Mg5Pd4Sn in P4/mmm
functional: DFT (PBEsol)
heat of formation: -0.60 eV/atom